Simulation summary

Formula  Space group  Case  Method  Remark  Result  experiment
Po₂Bi₂S  -  2D form  MS0  -  electron affinity 4.30 eV  -
lead(II) oxide  Pmn2₁  -  HSE  -  calculated band gap 2.55 eV  PbO (α-PbO litharge, tetragonal, P4/nmm): band gap = 1.92 eV
HfTiCr₄  F4̄3m  SL with (m, n) = (1, 1)  HISS  -  volume 13.6 Å³ per atom  -
Zr₂Ta₂SeSTe₆  P3m1  SL with (m, n) = (2, 2)  r²SCAN+D3(BJ)  -  volume 27.2 Å³ per atom  -
L10 VIr  P4/mmm  -  AM05  doubtful: it includes the strain energy of another functional's geometry  formation energy -0.48 eV per atom  -
Ba₂Sr₂SeSTe₂  Pmm2  SL with (m, n) = (1, 1)  r²SCAN  -  hole mass (harmonic mean over directions) 0.502 m_e  -
NaCuClI  P3m1  -  HSE  -  volume 29.6 Å³ per atom  -
CaMgPN₃  Cm  SL with (m, n) = (1, 1)  LMBJ  -  hole mass (harmonic mean over directions) 3.323 m_e  -
CeSnO₄  R3̄m  SL with (m, n) = (1, 1)  PBEsol+D3(BJ)+SOC  -  volume 12.0 Å³ per atom  -
3R-AgScO₂  -  -  MACE-MPA-0 (machine-learned potential)  -  formation energy -2.41 eV per atom  -
K₂CAs₂  C2/m  -  HSE  -  hole mass (harmonic mean over directions) 1.243 m_e  -
Cr₄BC  P4/mbm  SL with (m, n) = (2, 2)  r²SCAN  -  density of states within about 0.4 eV of the Fermi level 0.776 states/eV per atom  -